Calculated properties

With PBEsol, we obtain for the (100) surface plane of orthorhombic MgCdZn3Te5 (Imm2, No. 44) (8.8 Å slab) a conduction band minimum below the vacuum level of 3.53 eV.
With r2SCAN, we obtain for In_Al (site 2 of 3) in monoclinic RuCo2Ni3Al6 (P2/m, No. 10) (x_In = 8.33%) a N(E) within ~0.4 eV of EF of 0.354 states/eV per atom, a spin polarisation in the vicinity of the Fermi level of 16.53 % and a largest local magnetic moment (spin contribution) of 0.682 μ_B.
With r2SCAN, we obtain for Na_Mg in hexagonal MgMoN2 (P63/mmc, No. 194) (sublattice concentration 1/8) an a of 2.918 Å, a unit-cell edge length c of 10.58 Å, a ⟨d⟩ from the doped site to its 6 NNs of 2.242 Å and a change in cell volume per atom of 1.104 %.
Calculations on the (110) surface plane of tetragonal MnCo5Ga4 (P4/mmm, No. 123) (8.0 Å slab) with PBEsol yield a workfunction of 4.94 eV.
Calculations on tetragonal YPt2B2C (I4/mmm, No. 139) with PET-OMat-S (machine-learned potential) yield an E_form of -0.66 eV atom⁻¹.
Calculations on the (010) surface plane of orthorhombic Au3Sb2 (Pbam, No. 55) (8.4 Å slab) with HSE06 yield a workfunction of 4.65 eV.
With PBEsol, we obtain for monoclinic Hg2Mg2BeSe3Te2 (Cm, No. 8) an optical absorption threshold at 10 per micron of 2.034 eV, a reflectivity at 589 nm of 30.95 %, an index of refraction n for 589 nm light of 3.417, a 589 nm extinction coefficient of 0.533, an index of refraction n for 193 nm light of 1.794 and a 193 nm extinction coefficient of 2.165.
Calculations on In_Mg in orthorhombic Mg2LaPt (Cmcm, No. 63) (sublattice concentration 1/12) with LDA yield a N(E) within ~0.4 eV of EF of 0.572 states/eV per atom.
With vdW-DF3-opt1, we obtain for the (100) surface of ScCuSSe (C2/m) (6.2 Å film) a VBM depth below vacuum of 4.87 eV.
Calculations on P substituting for Se in a sheet of Mo2S2SeTe (1 in 6) with r2SCAN (remark: doubtful) yield a conduction band minimum below the vacuum level of 4.91 eV.
With r2SCAN, we obtain for Hf substituting for Zr (site 2 of 2) in LaZr4Se8 (R-3m) (1 in 16) a N(E) within ~0.4 eV of EF of 0.387 states/eV per atom.
Calculations on Li_Zn in tetragonal La3Zn2Ga (P4/mmm, No. 123) (sublattice concentration 1/8) with vdW-DF yield a N(E) within ~0.4 eV of EF of 0.921 states/eV per atom.
Calculations on Be2HgZnSeTe3 (Pmm2) with PBEsol+U yield a theoretical energy gap of 0.91 eV.
Calculations on V_Te (q = 0) (site 2 of 3) in monoclinic Mg2Zn2STe3 (Pm, No. 6) (32-atom cell, μi = μi(pure element)) with PBEsol yield a formation energy of 2.90 eV.
Calculations on V_Se (q = 0) (site 4 of 4) in orthorhombic Ta2NbMoSe8 (Imm2, No. 44) (24-atom cell, μi = μi(pure element)) with HSE06 (remark: doubtful: it includes the strain energy of another functional's geometry) yield a formation energy of 2.70 eV.
With PBEsol, we obtain for Sn substituting for Sc in BaScO3 (Pm-3m) (1 in 8) a N(E) within ~0.4 eV of EF of 0.901 states/eV per atom.
With HSE06, we obtain for a (001)-oriented slab of Au6Cu5In (slab thickness ca. 13 Å, Miller indices {110} in the underlying cubic lattice, Ag substitution at the outermost Au positions) a N(E) within ~0.2 eV of EF of 0.218 states/eV per atom.
Calculations on the (001) surface plane of monoclinic LiGaSi2O6 (C2/c, No. 15) (7.4 Å slab) with PBEsol yield a γ_surf of 1.41 J/m2.
Calculations on In_Ge in orthorhombic Cu2ZnGeS2Te2 (Fmm2, No. 42) (sublattice concentration 1/4) with PBEsol yield a N(E) within ~0.4 eV of EF of 0.198 states/eV per atom.
Calculations on V_N (q = 0) in wurtzite InN (36-atom host supercell) with r2SCAN yield an average outward relaxation of the first-neighbor shell around the defect of -0.048 Å and a largest displacement magnitude among host-lattice atoms of 0.048 Å.
Calculations on a 2D slab of monoclinic Hf2ZrSe4Te2 (Cm, No. 8) (thickness 1 layer) with r²SCAN+D3(BJ) yield a cleaving energy of 0.33 J/m2.
With r2SCAN, we obtain for the (001) surface plane of orthorhombic TaPt2 (Cmcm, No. 63) (9.5 Å slab) a γ_surf of 1.98 J/m2.
With r2SCAN, we obtain for Hg_Ga in monoclinic Y2Co2Ga (C2/m, No. 12) (sublattice concentration 1/6) a N(E) within ~0.4 eV of EF of 0.722 states/eV per atom, a spin polarisation in the vicinity of the Fermi level of -23.54 % and a largest local magnetic moment (spin contribution) of 1.300 μ_B.
Calculations on tetragonal TiNi2Al5 (I4/mmm, No. 139) with AM05 yield a N(E) within ~0.4 eV of EF of 0.327 states/eV per atom.